Compound  Symmetry  Method  Result
monoclinic As2Pd8Sn  C2/m  r2SCAN  Fermi-level density of states g(E_F) in the presence of SOC 0.42 per eV per atom
orthorhombic AuC5Hf7  Cmcm  r2SCAN  Fermi-level density of states g(E_F) in the presence of SOC 0.26 per eV per atom
cubic Co4IrRh  F-43m  r2SCAN  Fermi-level density of states g(E_F) in the presence of SOC 0.66 per eV per atom; cohesive energy with SOC 5.04 eV atom⁻¹
V2Ir3Al  P4/mmm  r2SCAN  Fermi-level density of states g(E_F) in the presence of SOC 0.57 per eV per atom; cohesive energy with SOC 6.05 eV atom⁻¹
Pd3Te2  Ibam  r2SCAN  Fermi-level density of states g(E_F) in the presence of SOC 0.61 per eV per atom
tetragonal AuIrMg2  I4/mmm  r2SCAN  Fermi-level density of states g(E_F) in the presence of SOC 0.26 per eV per atom
TaVCr  Imma  r2SCAN  Fermi-level density of states g(E_F) in the presence of SOC 0.45 per eV per atom; cohesive energy with SOC 5.32 eV atom⁻¹
monoclinic Co2Pt  C2/m  r2SCAN  Fermi-level density of states g(E_F) in the presence of SOC 0.79 per eV per atom; cohesive energy with SOC 4.87 eV atom⁻¹
orthorhombic NbV5W6  Immm  r2SCAN  Fermi-level density of states g(E_F) in the presence of SOC 0.81 per eV per atom; cohesive energy with SOC 6.30 eV atom⁻¹
rhombohedral Al3IrSc2  R-3m  r2SCAN  Fermi-level density of states g(E_F) in the presence of SOC 0.63 per eV per atom; cohesive energy with SOC 5.01 eV atom⁻¹
monoclinic GePt5  C2/m  r2SCAN  Fermi-level density of states g(E_F) in the presence of SOC 0.64 per eV per atom
tetragonal C2Pa2Rh  I4/mmm  r2SCAN  Fermi-level density of states g(E_F) in the presence of SOC 0.50 per eV per atom
tetragonal InMg2Pt9  P4/mmm  r2SCAN  Fermi-level density of states g(E_F) in the presence of SOC 0.86 per eV per atom
Ba2RhSbN  P4/mmm  r2SCAN+rVV10  Fermi-level density of states g(E_F) in the presence of SOC 0.36 per eV per atom
La2AuAl  P21/m  r2SCAN  Fermi-level density of states g(E_F) in the presence of SOC 0.68 per eV per atom
hexagonal AuCaIn  P-62m  r2SCAN  Fermi-level density of states g(E_F) in the presence of SOC 0.50 per eV per atom
orthorhombic PtRh2V  Ama2  r2SCAN  Fermi-level density of states g(E_F) in the presence of SOC 0.78 per eV per atom; cohesive energy with SOC 5.54 eV atom⁻¹
orthorhombic B4FeIr2Rh2Y2  Fmmm  r2SCAN  Fermi-level density of states g(E_F) in the presence of SOC 0.18 per eV per atom; cohesive energy with SOC 6.23 eV atom⁻¹
MgPd3Au2  P-62m  r2SCAN  Fermi-level density of states g(E_F) in the presence of SOC 0.37 per eV per atom
ErBi  Fm-3m  r2SCAN+rVV10  Fermi-level density of states g(E_F) in the presence of SOC 0.14 per eV per atom
tetragonal AuGa10La2  I4/mmm  r2SCAN  Fermi-level density of states g(E_F) in the presence of SOC 0.25 per eV per atom
tetragonal Au4BaMg4  P42/nmc  r2SCAN  Fermi-level density of states g(E_F) in the presence of SOC 0.35 per eV per atom
tetragonal Al2Ir2Mn2TaZr  P-4m2  r2SCAN  Fermi-level density of states g(E_F) in the presence of SOC 0.57 per eV per atom; cohesive energy with SOC 5.56 eV atom⁻¹
cubic Fe4PtV  F-43m  r2SCAN  Fermi-level density of states g(E_F) in the presence of SOC 0.60 per eV per atom; cohesive energy with SOC 4.85 eV atom⁻¹